{"formula": "Al2Cu3Ni", "sg": "P-3m1", "xc": "PBEsol+DMFT", "calculated bandgap energy [eV]": 0.00}
{"formula": "NiK4P2S8", "sg": "P-1", "xc": "GW (G₀W₀@r2SCAN)", "calculated bandgap energy [eV]": 2.93}
{"formula": "Mg3ZnO4", "sg": "P-6m2", "case": "+2% uniaxial strain along [11-20]", "xc": "DFT-r2SCAN", "calculated bandgap energy [eV]": 2.98}
{"formula": "Sc4SiSe3", "sg": "I4/mmm", "xc": "WC", "calculated bandgap energy [eV]": 0.00}
{"formula": "AlMg2NaS4", "sg": "I-42m", "case": "(100) biaxial strain, ε = -1.2%", "xc": "r2SCAN+D3(BJ)", "calculated bandgap energy [eV]": 4.16}
{"formula": "BiSc3SeTe5", "sg": "Cm", "xc": "optB88-vdW", "calculated bandgap energy [eV]": 0.71}
{"formula": "Tl3La3S3TeSe2", "sg": "Cm", "case": "sheared by +3.6% between the [100] and [010] axes", "xc": "DFT-r2SCAN", "calculated bandgap energy [eV]": 2.01}
{"formula": "AlNb", "sg": "Cmmm", "xc": "DFT-HSE06", "calculated bandgap energy [eV]": 0.00}
{"formula": "SnLi2N2", "sg": "P-3m1", "xc": "HLE17", "calculated bandgap energy [eV]": 2.64}
{"formula": "RbBaBi", "sg": "P4/nmm", "xc": "DD-r2SCANH", "calculated bandgap energy [eV]": 1.47}
{"formula": "Y3CuAl5", "sg": "P-62m", "xc": "rSCAN", "calculated bandgap energy [eV]": 0.00}
{"formula": "Pt2VTa", "sg": "P4/mmm", "xc": "HISS", "calculated bandgap energy [eV]": 0.00}
{"formula": "NiRuCaO6", "sg": "P312", "case": "with the lattice vectors of BaRuNiO6", "xc": "DFT-HSE06", "remark": "doubtful: the run may have ended in a false, metastable or unconverged electronic or spin state", "calculated bandgap energy [eV]": 0.00}
{"formula": "Cd4MgTeS4", "sg": "Imm2", "xc": "DFT-PBEsol", "calculated bandgap energy [eV]": 0.75}
{"formula": "Tl2Ga2In3P7", "sg": "R3m", "xc": "DFT-HSE06", "calculated bandgap energy [eV]": 0.73}
{"formula": "FeRh4", "sg": "I4/m", "xc": "DFT-HSE06", "remark": "not the ground state", "calculated bandgap energy [eV]": 0.00}
{"formula": "Hf2GeS4Se2", "sg": "Cm", "case": "-1% uniaxial deformation along [010]", "xc": "B3LYP", "calculated bandgap energy [eV]": 1.33}
{"formula": "K4SiGeP4", "sg": "I222", "case": "+2% uniaxial strain along [001], other dimensions held", "xc": "HISS", "calculated bandgap energy [eV]": 2.12}
{"formula": "IrKS2", "sg": "P63/mmc", "xc": "DFT-HSE06", "calculated bandgap energy [eV]": 2.26}
{"formula": "Be3MgS2Te2", "sg": "R3m", "xc": "DFT-HSE06", "calculated bandgap energy [eV]": 1.30}
{"formula": "K2CO3", "sg": "P63/mcm", "xc": "AM05", "calculated bandgap energy [eV]": 4.23}
{"formula": "CrB-type VB", "case": "(100) biaxial strain, ε = +2.4%", "xc": "DFT-PBEsol", "calculated bandgap energy [eV]": 0.00, "expt.": "unstrained VB (Cmcm): band gap = 0 eV (metallic, no gap)"}
{"formula": "AsAt3", "sg": "R-3", "xc": "HSE06+D3", "calculated bandgap energy [eV]": 2.39}
{"formula": "Al3Ru2", "sg": "I4/mmm", "xc": "TM", "calculated bandgap energy [eV]": 0.00}